{"formula": "La₈As₅S₃", "sg": "R-3m, #166", "case": "neutral V_As (site 2 of 3), pure-element reservoirs, 32-atom supercell", "xc": "optB88-vdW", "remark": "doubtful: it includes the strain energy of another functional's geometry", "formation energy [eV]": 3.9}